Within dielectric-dependent range-separated hybrid r2SCAN, Se_S in a puckered GeS single layer without substrate (remark: the defect holds the carrier little better than the perfect sheet does; an unsure charge correction; such values missed their lab check) is found to have an ε(2+/+) − E_v of -0.40 eV, an E_c − ε(2+/+) of 3.86 eV, a (+2/+1) charge transition level relative to the vacuum level of -6.54 eV, an ε(0/2−) − E_v of 3.27 eV, an E_c − ε(0/2−) of 0.19 eV and a (0/-2) charge transition level relative to the vacuum level of -2.87 eV.
Within rev-vdW-DF2, atomic O on Me-amd/Ru(10-15) (2.4 Me-amd per nm²) (1.69 nm² cell, Me-amd: N,N'-dimethylacetamidinate) is found to have an adsorbate net charge from Bader charge analysis of -0.86 e, an adsorption-induced work function change of 0.07 eV and a highest harmonic vibrational frequency of the adsorbate of 544 cm-1.
Within RPBE ΔSCF on r2SCAN+rVV10 geometries, a C atom (bonded to H and 2 C, and to Mo of the surface; C-C 1.43 to 1.45 Å, C-surface Mo 2.53 Å; one of 3 alike) of intact adsorbed benzaldehyde on clean Mo(110) surface (coverage 0.89 per nm²) (remark: not checked against measurements) is found to have a core-level C 1s binding-energy shift (relative to C bonded to H and 2 C in gaseous benzaldehyde, a mean over 3 such atoms, after adding the adsorbate-free surface's work function) of -1.56 eV.
HNMe2 adsorbed on hydroxylated α-Al2O3(0001), with 5.1 terminal OH and 5.1 bridging OH per nm² (coverage 0.73 per nm², intact) was studied in r2SCAN+rVV10 (remark: at best metastable, as a reacted form is lower in r2SCAN+rVV10; a bond of the surface opens), where its energy cost of deforming the surface to its adsorbed geometry equals 1.25 eV, its adsorbate distortion energy equals 0.10 eV, its interaction energy between the deformed adsorbate and the deformed surface equals -2.74 eV and its E_ads,nl (nonlocal dispersion part of the adsorption energy) equals -0.36 eV.
MoCl5 on rutile TiO2(110) with a chlorinated surface of 2.6 terminal and 2.6 bridging Cl per nm² (coverage 0.87 per nm², intact) was studied in r2SCAN+rVV10, where its energy cost of deforming the surface to its adsorbed geometry equals 0.77 eV, its adsorbate distortion energy equals 0.82 eV, its interaction energy between the deformed adsorbate and the deformed surface equals -2.68 eV, its E_ads,nl (nonlocal dispersion part of the adsorption energy) equals -0.58 eV, its change in vibrational zero-point energy (ZPE) due to adsorption equals 0.03 eV and its highest harmonic wavenumber of the adsorbate equals 412 cm-1.
The reaction Si-O + CH3OH → Si-OCH3 + H-O of one molecule with one Si-O bond in glassy phosphosilicate network of composition Si32P4O74 with 0.125 P atoms per Si (lowest found in a search over such bonds) was studied in r2SCAN+rVV10 (remark: barely checked against measurements; the glass is a bond-switching model; probably about 0.2 eV too low, to judge by coupled cluster on molecules), where its reaction barrier measured from the free molecule and the empty glass equals 0.19 eV.
Within DD-PBE0 on HSE06 geometries, Sn on Ga's site next to Zn on Ga's site in β-Ga2O3 (C2/m) (charge +1, spin 1/2, on the Ga site with 4 O at a mean 1.84 Å and the Ga site with 6 O at a mean 2.00 Å, about Cs symmetry, nucleus: Sn with 6 O at 2.01 to 2.10 Å, part of the defect, 3.73 Å from the atom with the most spin) (remark: the isotropic part lacks core polarization) is found to have a Fermi contact term of the ¹¹⁹Sn hyperfine interaction of 7.68 MHz and an anisotropic ¹¹⁹Sn hyperfine coupling constant b (A∥ = a + 2b) of -0.44 MHz.
Within PBEsol on HSE06 geometries, a Pt(Si)-Li(i) pair in diamond cubic silicon (charge 0, spin 1/2, about C1 symmetry, nucleus: Si with 1 Pt at 2.35 Å, 3 Si at 2.35 to 2.39 Å and 1 Li at 2.66 Å, 2.35 Å from the atom with the most spin) (remark: the ground state is unsure) is found to have a Voronoi atomic spin population ρ of 0.098 electrons.
Within r2SCAN molecular dynamics, the recoil ejection of HCl from the surface of rearranged form of bare monoclinic HfO2(001), then modified (added HCl: 8.5 per nm²) (kick along the outward normal to the group HCl as a whole, which has no covalent bonds to the surface and whose Cl is outermost, 1.06 nm² cell at 0 K, one trajectory after a recoil of 0.1816 eV) is found to have a Δz of HCl at 52.3 fs of 0.50 angstrom and a Δz of HCl at 110.8 fs of 1 angstrom.
The reaction O-GeMe3* + H → O-GeMe2* + CH4 (ligand's removal by a hydrogen atom; following O-H* + GeMe4 → O-GeMe3* + CH4; the grafted Ge is bonded to one O of the surface) on α-cristobalite SiO2(101) with a single-silanol surface concentration of 4.9 × 10¹⁴ cm⁻² (1.63 nm² cell) was studied in transition-state theory on r2SCAN+rVV10 (remark: not checked against measurements), where its log10 of the reaction rate per free site (s⁻¹) from the gas phase at 1 Torr and 100 °C equals -2.6, its log10 of the reaction rate per free site (s⁻¹) from the gas phase at 1 Torr and 200 °C equals -1.0, its log10 of the reaction rate per free site (s⁻¹) from the gas phase at 1 Torr and 300 °C equals 0.0 and its log10 of the reaction rate per free site (s⁻¹) from the gas phase at 1 Torr and 400 °C equals 0.8.
Within r2SCAN, Ba(Al) in zinc blende aluminum phosphide is found to have a Ba–P nearest-neighbour bond length for charge -1 of 2.82 angstrom and a Δr(Ba) from the lattice site, q = -1 of 0.66 angstrom.
I trapped at a vacancy of N in TaN (P-62m) (I next to 5 Ta and 6 N) was studied in RPBE on rescaled r2SCAN geometries (remark: not checked against measurements; the small cell strains the interstitial, raising its energy; the small cell strains the trapped impurity, raising its energy), where its interstitial I–vacancy binding energy without zero-point correction (positive = attractive) equals 3.16 eV and its zero-point-corrected vacancy binding energy E_bind of interstitial I (ZPE from r2SCAN, positive when binding is favorable) equals 3.16 eV.